- Li3PSe4 (P-43m): PBEsol directionally averaged hole effective mass (harmonic mean) 1.662 m_0, Hill-averaged shear modulus GH 4.45 GPa, aggregate Young's modulus Y (VRH) 11.50 GPa, stiffness matrix element C11 21.27 GPa, stiffness matrix element C12 3.22 GPa
- Ag2HgGeTe2S2 (C2): HSE06 directionally averaged hole effective mass (harmonic mean) 0.257 m_0, energy relative to the composition-weighted average of Ag2HgGeS4 and Ag2HgGeTe4 in their I-42m forms 15.21 meV/atom
- YAgSeS (P3m1), superlattice period 1 + 1: LDA directionally averaged hole effective mass (harmonic mean) 0.368 m_0
- PbSi4C5 (I-4): r2SCAN directionally averaged hole effective mass (harmonic mean) 1.039 m_0